Simulation summary

Within PET-MAD-S 1.6 (machine-learned potential), hexagonal Rb3Sb in P63/mmc is found to have a lowest zone-centre optic mode frequency (negative when imaginary) of 31.79 1/cm.
ScGaAl2Se6 in R3, no. 146 was studied in MACE-MPA-0 (machine-learned potential), where its lowest zone-centre optic mode frequency (negative when imaginary) equals 67.94 1/cm.
Within GFN1-xTB (tight binding), Ga6As5Sb in Cm is found to have a lowest zone-centre optic mode frequency (negative when imaginary) of 26.88 1/cm.
Within PBEsol, gamma-Ba4Ta2O9 in P6_3/m, no. 176 (+2.4% biaxial strain in (0001), no Poisson relaxation) is found to have a lowest zone-centre optic mode frequency (negative when imaginary) of 34.59 1/cm.
Ce3ZrO8 in C2/m, no. 12 (under 20 GPa pressure) was studied in SevenNet-l3i5 (machine-learned potential), where its lowest zone-centre optic mode frequency (negative when imaginary) equals 114.3 1/cm.
Within MACE-MPA-0 (machine-learned potential), MnFe3 in P2/m, no. 10 is found to have a lowest zone-centre optic mode frequency (negative when imaginary) of 114.4 1/cm.
Within PBE, δ2-MoN ([1-100] axis strained uniaxially by -1.5%) is found to have a lowest zone-centre optic mode frequency (negative when imaginary) of 145.9 1/cm.
Within PBEsol, ordered Si0.5Ge0.5 in P6_3/mmc, no. 194 ([11-20] axis strained uniaxially by -1.2%) is found to have a lowest zone-centre optic mode frequency (negative when imaginary) of 58.40 1/cm.
Within PET-OMat-S+D3(BJ) (machine-learned potential), SrReH9 in P63/mmc is found to have a lowest zone-centre optic mode frequency (negative when imaginary) of 61.93 1/cm.
CuPt-ordered Ga0.5Al0.5As (under 1.5 GPa pressure) was studied in PBEsol, where its lowest zone-centre optic mode frequency (negative when imaginary) equals 60.71 1/cm.
Within SevenNet-0 (machine-learned potential), ZnSiSb2 in P3m1 is found to have a lowest zone-centre optic mode frequency (negative when imaginary) of 45.42 1/cm.
PdNi3Si8 in Cmmm, no. 65 was studied in MACE-MPA-0 (machine-learned potential), where its lowest zone-centre optic mode frequency (negative when imaginary) equals 32.16 1/cm.
Within r2SCAN, Ge5Si in Imm2, no. 44 (+1.5% biaxial strain in (001), no Poisson relaxation) is found to have a lowest zone-centre optic mode frequency (negative when imaginary) of 87.03 1/cm.
Within PBEsol, AgCuBr2 in R-3m, no. 166 is found to have a lowest zone-centre optic mode frequency (negative when imaginary) of -26.61 1/cm.
TiPI in P3m1, no. 156 was studied in vdW-DF2, where its lowest zone-centre optic mode frequency (negative when imaginary) equals 82.89 1/cm.
Within PBE, TaNbCN in P3m1, no. 156 is found to have a lowest zone-centre optic mode frequency (negative when imaginary) of 141.5 1/cm.
ordered AlP0.75Sb0.25 in Amm2, no. 38 was studied in GFN1-xTB (tight binding), where its lowest zone-centre optic mode frequency (negative when imaginary) equals 28.00 1/cm.
Within PBEsol, ordered Ge0.5Sn2.5N4 in F-43m, no. 216 is found to have a lowest zone-centre optic mode frequency (negative when imaginary) of 93.27 1/cm.
Within PBE+D3(BJ), tetragonal BiOCl in P4/nmm is found to have a lowest zone-centre optic mode frequency (negative when imaginary) of 69.65 1/cm, an orientationally averaged electronic relative permittivity εr,∞ of 6.152, a n∞ (orientational average) of 2.480 and a linear birefringence (e-ray index minus o-ray index) of -0.276. In experiments on it, the refractive index is 2.15 (tetragonal, E0_1 type, at 589 nm) and the size of the birefringence is 0.03 (bismoclite, at 589 nm).
Within CHGNet 0.3.0 (machine-learned potential), ordered In0.5Ga0.5Sb in P3m1, no. 156 (+1% isotropic strain within the (0001) plane) is found to have a lowest zone-centre optic mode frequency (negative when imaginary) of 27.61 1/cm.
MnSe in P6_3/mmc, no. 194 ([0001] axis strained uniaxially by +1%) was studied in PBE, where its lowest zone-centre optic mode frequency (negative when imaginary) equals 83.28 1/cm.
Within LDA, TiSiC2 in P3m1, no. 156 (+2% isotropic strain within the (0001) plane) is found to have a lowest zone-centre optic mode frequency (negative when imaginary) of 75.13 1/cm.
Within r2SCAN, CaGaGeH in P3m1 (+2% biaxial strain in the (0001) plane, other dimensions held) is found to have a lowest zone-centre optic mode frequency (negative when imaginary) of 130.5 1/cm.
Cd2BeS2Se in Imm2, no. 44 was studied in PET-OMAD-S (machine-learned potential), where its lowest zone-centre optic mode frequency (negative when imaginary) equals 47.25 1/cm.